ZrNb2Al5 in #139 | r²SCAN | position of the reflectivity dip: 570 nm | R_min at the reflectivity dip: 51 %
NdTe2Se in Cmcm | r²SCAN+rVV10 | position of the reflectivity dip: 410 nm | R_min at the reflectivity dip: 24 %